Calculated properties

formula  system  functional  remark  average distance from Sr to its bonded neighbors [Å]  shortest Sr bond length [Å]  ECoN(Sr)  maximum displacement of strontium atoms from their ideal sites [Å]  average distance from Ba to its bonded neighbors [Å]  shortest Ba bond length [Å]
8-formula-unit SrTiO3 perovskite supercell with 4 Ba substituted for Sr  one quasi-random cell, (110) film clamped to the lattice of SrRuO3, space group Ama2  r²SCAN+rVV10  not checked against measurements; functionals give different space groups; for one orientation of the dopants  2.752  2.687  11.8  0.10  2.801  2.747